[rVV10] ZrVS4 [P2/m, #10]: D_calc = 3.672 g/cm3, average nearest-neighbor distance = 2.452 angstrom, unit-cell parameter a = 5.728 angstrom, b = 3.506 angstrom, c = 6.089 angstrom, angle β between the conventional lattice vectors a and c = 90.22 °
[r2SCAN] Sr2Cu2TiSe5 [C2/m, #12]: D_calc = 5.407 g/cm3, average nearest-neighbor distance = 2.547 angstrom, unit-cell parameter a = 13.42 angstrom, b = 3.987 angstrom, c = 9.525 angstrom, angle β between the conventional lattice vectors a and c = 116.1 °
[r2SCAN+rVV10] AuTlI3Br [Cc, #9]: D_calc = 6.336 g/cm3, average nearest-neighbor distance = 2.720 angstrom, unit-cell parameter a = 9.672 angstrom, b = 13.79 angstrom, c = 7.979 angstrom, angle β between the conventional lattice vectors a and c = 121.9 °
[r2SCAN] CaGaSiN [P4/nmm, #129]: D_calc = 3.743 g/cm3, average nearest-neighbor distance = 2.031 angstrom, unit-cell parameter a = 3.959 angstrom, c = 8.596 angstrom, avg. NN distance at the Ga site (4 neighbors) = 2.482 angstrom
[r2SCAN] HfRu4Pt [F-43m, #216]: D_calc = 13.97 g/cm3, average nearest-neighbor distance = 2.662 angstrom, unit-cell parameter a = 7.178 angstrom, avg. NN distance at the Ru site (6 neighbors) = 2.538 angstrom
[r2SCAN] Pt4GaGe [P4/mmm]: D_calc = 15.59 g/cm3, average nearest-neighbor distance = 2.515 angstrom, unit-cell parameter a = 4.114 angstrom, c = 5.808 angstrom, avg. NN distance at the Ge site (8 neighbors) = 2.514 angstrom
[r2SCAN] Sc3C2 [R-3c, #167]: D_calc = 3.462 g/cm3, average nearest-neighbor distance = 2.282 angstrom, unit-cell parameter a = 5.724 angstrom, c = 16.12 angstrom, avg. NN distance at the Sc site (4 neighbors) = 2.318 angstrom
[r2SCAN] ordered Hf0.25Ti0.75P [Pm-3m, #221]: D_calc = 5.710 g/cm3, average nearest-neighbor distance = 2.531 angstrom, unit-cell parameter a = 5.062 angstrom, avg. NN distance at the Ti site (6 neighbors) = 2.531 angstrom
[r2SCAN] TaNb3Mo4 [Pmmm]: D_calc = 10.51 g/cm3, average nearest-neighbor distance = 2.784 angstrom, unit-cell parameter a = 3.220 angstrom, b = 4.547 angstrom, c = 9.106 angstrom, average distance from the Nb site to the atoms in its nearest-neighbour shell = 2.930 angstrom
[PBEsol] Be2ZnAs2 [P3m1, #156]: D_calc = 4.524 g/cm3, average nearest-neighbor distance = 2.230 angstrom, unit-cell parameter a = 3.779 angstrom, c = 6.923 angstrom, average distance from the Be site to the atoms in its nearest-neighbour shell = 2.617 angstrom
[r2SCAN] TaVN2 [P321]: D_calc = 10.39 g/cm3, average nearest-neighbor distance = 2.005 angstrom, unit-cell parameter a = 5.070 angstrom, c = 5.596 angstrom, average distance from the V site to the atoms in its nearest-neighbour shell = 2.068 angstrom
[r2SCAN] Ti3TaNb2W3Al3 [Cmm2, #35]: D_calc = 9.613 g/cm3, average nearest-neighbor distance = 2.754 angstrom, unit-cell parameter a = 4.637 angstrom, b = 13.91 angstrom, c = 6.121 angstrom, mean Nb–neighbor distance (14 nearest neighbors) = 2.969 angstrom
[PBEsol] FeCo5 [P-62m, #189]: D_calc = 9.232 g/cm3, average nearest-neighbor distance = 2.452 angstrom, unit-cell parameter a = 4.261 angstrom, c = 4.010 angstrom, avg. NN distance at the Fe site (12 neighbors) = 2.462 angstrom
[PBEsol] TiPdS2 [R-3m, #166]: D_calc = 5.267 g/cm3, average nearest-neighbor distance = 2.292 angstrom, unit-cell parameter a = 3.266 angstrom, c = 22.37 angstrom, avg. NN distance at the Ti site (6 neighbors) = 2.390 angstrom
[r2SCAN] Zn2SeTe [Pmm2]: D_calc = 5.477 g/cm3, average nearest-neighbor distance = 2.531 angstrom, unit-cell parameter a = 4.176 angstrom, b = 4.176 angstrom, c = 17.59 angstrom, avg. NN distance at the Zn site (4 neighbors) = 2.553 angstrom
[r2SCAN] HfNi5 [Cmmm]: D_calc = 10.98 g/cm3, average nearest-neighbor distance = 2.490 angstrom, unit-cell parameter a = 3.647 angstrom, b = 10.71 angstrom, c = 3.654 angstrom, avg. NN distance at the Ni site (12 neighbors) = 2.556 angstrom
[HSE06] Cd2ZnSeSTe [C2, #5]: D_calc = 5.282 g/cm3, average nearest-neighbor distance = 2.541 angstrom, unit-cell parameter a = 6.046 angstrom, b = 18.19 angstrom, c = 6.047 angstrom, angle β between the conventional lattice vectors a and c = 90.64 °
[PBEsol] PrNiSi [P4/nmm, #129]: D_calc = 7.072 g/cm3, average nearest-neighbor distance = 2.545 angstrom, unit-cell parameter a = 4.016 angstrom, c = 6.629 angstrom, avg. NN distance at the Ni site (4 neighbors) = 2.336 angstrom
[r2SCAN+D3(BJ)] SnZrSSe3 [P3m1, #156]: D_calc = 5.303 g/cm3, average nearest-neighbor distance = 2.659 angstrom, unit-cell parameter a = 3.764 angstrom, c = 12.22 angstrom, avg. NN distance at the Zr site (6 neighbors) = 2.685 angstrom
[r2SCAN] V2NSb [P63/mmc, #194]: D_calc = 7.324 g/cm3, average nearest-neighbor distance = 2.242 angstrom, unit-cell parameter a = 3.177 angstrom, c = 12.33 angstrom, avg. NN distance at the Sb site (6 neighbors) = 2.870 angstrom
[r2SCAN] ZrRuCoAl [F-43m, #216]: D_calc = 7.951 g/cm3, average nearest-neighbor distance = 2.662 angstrom, unit-cell parameter a = 6.148 angstrom, avg. NN distance at the Ru site (8 neighbors) = 2.662 angstrom
[PBEsol] Au2Sn [I4/mmm, #139]: D_calc = 14.64 g/cm3, average nearest-neighbor distance = 2.807 angstrom, unit-cell parameter a = 3.708 angstrom, c = 8.461 angstrom, avg. NN distance at the Sn site (10 neighbors) = 2.948 angstrom
[r2SCAN] Li2CdTiO4 [I-4, #82]: D_calc = 4.056 g/cm3, average nearest-neighbor distance = 1.914 angstrom, unit-cell parameter a = 4.581 angstrom, c = 9.291 angstrom, mean Li–neighbor distance (4 nearest neighbors) = 2.003 angstrom
[r2SCAN] ordered Ta2W0.5Mo0.5Cu [Amm2, #38]: D_calc = 14.76 g/cm3, average nearest-neighbor distance = 2.736 angstrom, unit-cell parameter a = 3.269 angstrom, b = 6.088 angstrom, c = 12.79 angstrom, avg. NN distance at the Cu site (8 neighbors) = 2.743 angstrom
[r2SCAN] Ta2Ni [P4/nmm, #129]: D_calc = 15.01 g/cm3, average nearest-neighbor distance = 2.671 angstrom, unit-cell parameter a = 3.202 angstrom, c = 9.073 angstrom, avg. NN distance at the Ni site (14 neighbors) = 2.814 angstrom
[r2SCAN] ZrSe2 [Pbca, #61]: D_calc = 5.943 g/cm3, average nearest-neighbor distance = 2.661 angstrom, unit-cell parameter a = 6.491 angstrom, b = 12.69 angstrom, c = 6.760 angstrom, average distance from the Se site to the atoms in its nearest-neighbour shell = 2.764 angstrom [lab value: ZrSe2 (hexagonal, P-3m1): density 5.48 g/cm³]
[PBEsol] TiAgBr6 [P-1, #2]: D_calc = 4.393 g/cm3, average nearest-neighbor distance = 2.492 angstrom, unit-cell parameter a = 5.840 angstrom, b = 6.803 angstrom, c = 6.947 angstrom, average distance from the Br site to the atoms in its nearest-neighbour shell = 2.529 angstrom
[r2SCAN] Nb3WC2N2 [Pmm2, #25]: D_calc = 9.817 g/cm3, average nearest-neighbor distance = 2.160 angstrom, unit-cell parameter a = 3.147 angstrom, b = 4.390 angstrom, c = 6.301 angstrom, avg. NN distance at the W site (6 neighbors) = 2.216 angstrom
[r2SCAN] In3Ga2Tl2P7 [R3m, #160]: D_calc = 5.340 g/cm3, average nearest-neighbor distance = 2.487 angstrom, unit-cell parameter a = 4.109 angstrom, c = 70.78 angstrom, avg. NN distance at the Tl site (4 neighbors) = 2.573 angstrom
[r2SCAN] Ta5Nb3Pt4 [I4mm]: D_calc = 15.84 g/cm3, average nearest-neighbor distance = 2.733 angstrom, unit-cell parameter a = 4.741 angstrom, c = 18.32 angstrom, mean Nb–neighbor distance (14 nearest neighbors) = 3.041 angstrom, mean Ta–neighbor distance (14 nearest neighbors) = 3.012 angstrom
[r2SCAN] MgZn2AsClI2 [Pm, #6]: D_calc = 4.084 g/cm3, average nearest-neighbor distance = 2.483 angstrom, unit-cell parameter a = 6.983 angstrom, b = 4.167 angstrom, c = 7.256 angstrom, angle β between the conventional lattice vectors a and c = 90.60 °
[r2SCAN] Sc4Pb3Ge [Cm]: D_calc = 7.662 g/cm3, average nearest-neighbor distance = 2.908 angstrom, unit-cell parameter a = 8.439 angstrom, b = 8.273 angstrom, c = 5.828 angstrom, angle β between the conventional lattice vectors a and c = 111.4 °